DFT results

In2S3 (R-3c), Se substituting for S, 1 in 24; PET-OMat-S (machine-learned potential); substitution energy 0.17 eV
Sc₄Ir₂PdZn (R3̄m, rhombohedral), Ag_Zn, site fraction 1/4; r2SCAN+SOC (remark: doubtful); substitution energy 0.30 eV
Nb₅W₂Mo₅ (C2/m, monoclinic), vanadium replacing Nb (next to 6 Mo, 6 Nb and 2 W), site fraction 1/15; HSE06; substitution energy 0.12 eV
ordered Ga₀.₂₅Al₀.₇₅P₀.₅As₀.₅ (Cmm2, orthorhombic), Ge_Ga, site fraction 1/4; LDA (remark: doubtful: it includes the strain energy of another functional's geometry); substitution energy 1.46 eV
RuAl₅ (I4/mcm, tetragonal), Pd_Ru, site fraction 1/8; HSE06 (remark: doubtful: it includes the strain energy of another functional's geometry); substitution energy -0.24 eV
Zr₂Co (I4/mcm, tetragonal), Hf_Zr, site fraction 1/16; r²SCAN; substitution energy -0.05 eV
BaCuAlSi₂ (I4̄m2, tetragonal), Sn_Si, site fraction 1/10; r2SCAN+SOC (remark: doubtful: it includes the strain energy of another functional's geometry); substitution energy -0.01 eV
L12 TaRh₃, Bi_Ta, site fraction 1/8; rMS-RPBEl (remark: doubtful: it includes the strain energy of another functional's geometry); substitution energy 2.63 eV
Sr₄As₂Te (I4₁/amd, tetragonal), Se_As, site fraction 1/8; LDA; substitution energy -0.96 eV
WMo₂Cr (P4mm, tetragonal), Re_W, site fraction 1/8; LDA (remark: doubtful: it includes the strain energy of another functional's geometry); substitution energy 0.09 eV
ZrSn₃S₆Se₂ (P3m1, trigonal), As_Se (next to 3 Zr), site fraction 1/6; GAM (remark: doubtful: it includes the strain energy of another functional's geometry); substitution energy 2.28 eV
Mg₂LaSi₂ (P4/mmm, tetragonal), Zn_Si, site fraction 1/16; LDA (remark: doubtful: it includes the strain energy of another functional's geometry); substitution energy 0.44 eV